Within r²SCAN, YTaAl [P4/nmm] is found to have an absorption of a small sphere in water (400 to 700 nm) of 19 μm²/μm³ and an absorption of a small sphere in water (700 to 1350 nm) of 6.0 μm²/μm³.

Ir₈Pd [I4/mmm] was studied in r²SCAN, where its absorption of a small sphere in water (400 to 700 nm) equals 6.9 μm²/μm³ and its absorption of a small sphere in water (700 to 1350 nm) equals 1.8 μm²/μm³.

YCoGe₂ [Immm] was studied in r²SCAN, where its absorption of a small sphere in water (400 to 700 nm) equals 12 μm²/μm³ and its absorption of a small sphere in water (700 to 1350 nm) equals 6.3 μm²/μm³.

FePd [Pmma] was studied in r²SCAN, where its absorption of a small sphere in water (400 to 700 nm) equals 15 μm²/μm³ and its absorption of a small sphere in water (700 to 1350 nm) equals 5.7 μm²/μm³.

Rh₅PdGa₆ [Immm] was studied in r²SCAN, where its absorption of a small sphere in water (400 to 700 nm) equals 18 μm²/μm³ and its absorption of a small sphere in water (700 to 1350 nm) equals 7.5 μm²/μm³.

Within r²SCAN, SrYIn₂ [P4/mmm] is found to have an absorption of a small sphere in water (400 to 700 nm) of 18 μm²/μm³ and an absorption of a small sphere in water (700 to 1350 nm) of 5.9 μm²/μm³.

ZrNbMo [I4mm] was studied in r²SCAN, where its absorption of a small sphere in water (400 to 700 nm) equals 10 μm²/μm³ and its absorption of a small sphere in water (700 to 1350 nm) equals 4.8 μm²/μm³.

CaLa₂Ir₂ [P4/mbm] was studied in r²SCAN, where its absorption of a small sphere in water (400 to 700 nm) equals 12 μm²/μm³ and its absorption of a small sphere in water (700 to 1350 nm) equals 3.9 μm²/μm³.

Within r²SCAN, half-Heusler LiInSn [F4̄3m] is found to have an absorption of a small sphere in water (400 to 700 nm) of 8.0 μm²/μm³ and an absorption of a small sphere in water (700 to 1350 nm) of 3.5 μm²/μm³.

NpCu₂Ge₂ [I4/mmm] was studied in r²SCAN, where its absorption of a small sphere in water (400 to 700 nm) equals 15 μm²/μm³ and its absorption of a small sphere in water (700 to 1350 nm) equals 5.2 μm²/μm³.

Within r²SCAN, Ir₂FeGa [P4/mmm] is found to have an absorption of a small sphere in water (400 to 700 nm) of 9.5 μm²/μm³ and an absorption of a small sphere in water (700 to 1350 nm) of 5.3 μm²/μm³.

Within r²SCAN, Ca₂Os₃B₅ [C2] is found to have an absorption of a small sphere in water (400 to 700 nm) of 11 μm²/μm³ and an absorption of a small sphere in water (700 to 1350 nm) of 6.8 μm²/μm³.

Within r²SCAN, SrRhGeSi₂ [I4mm] is found to have an absorption of a small sphere in water (400 to 700 nm) of 18 μm²/μm³ and an absorption of a small sphere in water (700 to 1350 nm) of 4.9 μm²/μm³.

Sr₂Pt₃AuIn₄ [P4̄m2] was studied in r²SCAN, where its absorption of a small sphere in water (400 to 700 nm) equals 28 μm²/μm³ and its absorption of a small sphere in water (700 to 1350 nm) equals 4.6 μm²/μm³.

Ag₄SbS₄ [Cmcm] was studied in r²SCAN, where its absorption of a small sphere in water (400 to 700 nm) equals 9.9 μm²/μm³ and its absorption of a small sphere in water (700 to 1350 nm) equals 8.1 μm²/μm³.

Ag₂Au₃ [C2/m] was studied in r²SCAN, where its absorption of a small sphere in water (400 to 700 nm) equals 38 μm²/μm³ and its absorption of a small sphere in water (700 to 1350 nm) equals 0.83 μm²/μm³.

Within r²SCAN, ScZrRuAg [P4mm] is found to have an absorption of a small sphere in water (400 to 700 nm) of 15 μm²/μm³ and an absorption of a small sphere in water (700 to 1350 nm) of 6.1 μm²/μm³.

Within r²SCAN, YZrNi₄Ga₂ [P6̄m2] is found to have an absorption of a small sphere in water (400 to 700 nm) of 18 μm²/μm³ and an absorption of a small sphere in water (700 to 1350 nm) of 6.0 μm²/μm³.

ScZr₄ [I4/m] was studied in r²SCAN, where its absorption of a small sphere in water (400 to 700 nm) equals 16 μm²/μm³ and its absorption of a small sphere in water (700 to 1350 nm) equals 4.9 μm²/μm³.

Within r²SCAN, SrAg₃Ga₃ [R3̄m] is found to have an absorption of a small sphere in water (400 to 700 nm) of 14 μm²/μm³ and an absorption of a small sphere in water (700 to 1350 nm) of 3.5 μm²/μm³.

BaIrZn₃ [Pm3̄m] was studied in r²SCAN, where its absorption of a small sphere in water (400 to 700 nm) equals 13 μm²/μm³ and its absorption of a small sphere in water (700 to 1350 nm) equals 18 μm²/μm³.

CaMgIn [P6̄2m] was studied in r²SCAN, where its absorption of a small sphere in water (400 to 700 nm) equals 18 μm²/μm³ and its absorption of a small sphere in water (700 to 1350 nm) equals 3.2 μm²/μm³.

ScRuAl [Pnma] was studied in r²SCAN, where its absorption of a small sphere in water (400 to 700 nm) equals 12 μm²/μm³ and its absorption of a small sphere in water (700 to 1350 nm) equals 4.7 μm²/μm³.

SrCuGe [P6̄m2] was studied in r²SCAN, where its absorption of a small sphere in water (400 to 700 nm) equals 37 μm²/μm³ and its absorption of a small sphere in water (700 to 1350 nm) equals 3.5 μm²/μm³.

Pt₉Al₂Sn [P4/mmm] was studied in r²SCAN, where its absorption of a small sphere in water (400 to 700 nm) equals 9.6 μm²/μm³ and its absorption of a small sphere in water (700 to 1350 nm) equals 2.3 μm²/μm³.

Y₂RhSe [Cmcm] was studied in r²SCAN, where its absorption of a small sphere in water (400 to 700 nm) equals 19 μm²/μm³ and its absorption of a small sphere in water (700 to 1350 nm) equals 7.8 μm²/μm³.

Within r²SCAN, La2IrPdAs2O2 [P-4m2] is found to have an absorption of a small sphere in water (400 to 700 nm) of 10 μm²/μm³ and an absorption of a small sphere in water (700 to 1350 nm) of 16 μm²/μm³.

Within r²SCAN, Sr₃AlGe₃ [C2/m] is found to have an absorption of a small sphere in water (400 to 700 nm) of 12 μm²/μm³ and an absorption of a small sphere in water (700 to 1350 nm) of 5.2 μm²/μm³.

HfMnPt₆ [P4/mmm] was studied in r²SCAN, where its absorption of a small sphere in water (400 to 700 nm) equals 8.6 μm²/μm³ and its absorption of a small sphere in water (700 to 1350 nm) equals 4.3 μm²/μm³.

Ca₄RhIr [C2/c] was studied in r²SCAN, where its absorption of a small sphere in water (400 to 700 nm) equals 23 μm²/μm³ and its absorption of a small sphere in water (700 to 1350 nm) equals 7.0 μm²/μm³.

BaCu4S4 [I4/m] was studied in r²SCAN, where its absorption of a small sphere in water (400 to 700 nm) equals 8.6 μm²/μm³ and its absorption of a small sphere in water (700 to 1350 nm) equals 23 μm²/μm³.

Within r²SCAN, Th₁₁Ru₁₂C₁₈ [I4̄3m] is found to have an absorption of a small sphere in water (400 to 700 nm) of 14 μm²/μm³ and an absorption of a small sphere in water (700 to 1350 nm) of 5.1 μm²/μm³.